DFT results

At the r²SCAN level, scandium molybdenum nitride (Sc₃MoN₄) in No. 2 (no spin) shows an E_f of -1.76 eV atom⁻¹.